Simulation summary

We ran DFT (r2SCAN) on a neutral Co antisite on the Al site (next to 6 Al, 6 Co and 2 Ir) in IrCo4Al5 (space group Cmmm) (40-atom cell, from the pure elements) (remark: doubtful: it includes the strain energy of another functional's geometry) and found that its formation energy is 1.5 eV.
We ran WC on a neutral Ga-site vacancy (next to 3 N and 1 P) in Ga4Al2N3P3 (space group R3) (24-atom cell) and found that its computed widest gap near the Fermi level is 0.296 eV and its computed gap between filled and empty levels is 0.000 eV.
When a neutral O-site vacancy in Zr6NO2 (space group Pnnm) (36-atom cell) is calculated with HISS, the density of states within about 0.4 eV of the Fermi level is 0.342 states/eV per atom.
We ran hybrid DFT (HSE06) on the (11-20) face of AlSiCN (space group P3m1) (7.7 Å film) and found that its computed smallest direct gap is 3.096 eV.
When TaNi2 (space group Fmmm) is calculated with hybrid DFT (HSE06), the computed band gap is 0.0 eV.
We ran DFT (r2SCAN) on ZrRhPdAl (space group I-4m2) (remark: doubtful: the average over energy may be far from the value at the Fermi level itself, and can even change the other way) and found that its density of states within about 0.4 eV of the Fermi level is 0.506 states/eV per atom.
We ran DFT (r2SCAN) on Si-site Ga (site 2 of 3) in SiC (carborundum) (space group C2) (1 in 15) (remark: doubtful: two programs disagree under PBEsol) and found that its substitution energy is -0.6 eV.
We ran DFT (PBEsol) on the (110) face of VPt8 (space group I4/mmm) (5.9 Å film) and found that its work function is 5.6 eV.
When the (110) face of Au4Si (space group I-42m) (15.9 Å film) is calculated with r²SCAN+SOC (remark: doubtful: it includes the strain energy of another functional's geometry), the surface energy is 0.9 J/m².
We ran r²SCAN+rVV10 on Rh-site Ru in Sc4RhNi2Zn (space group R-3m) (1 in 4) and found that its density of states within about 0.4 eV of the Fermi level is 0.592 states/eV per atom.
When Ru7B3 (space group P63mc) is calculated with DFT (r2SCAN), the density of states within about 0.4 eV of the Fermi level is 0.818 states/eV per atom.
When Zr-site Nb in HfZrAg2 (space group P4mm) (25% Nb) is calculated with LAK, the density of states within about 0.4 eV of the Fermi level is 0.486 states/eV per atom.